- Sc2Si2O7 (P-1): r2SCAN meta-GGA net magnetization 0.00 Bohr magnetons per atom
- GaLaSb$_2$ (No. 63): r2SCAN+rVV10 E$_f$ -0.85 eV/atom
- Ti3SnO8 (P2): r2SCAN+U crystal density 5.06 g/cm³, signed distance to the hull of all other phases (positive above) 20 meV per atom
- Cd2SiS4 (Fd-3m): r2SCAN+rVV10 net magnetization 0.00 Bohr magnetons per atom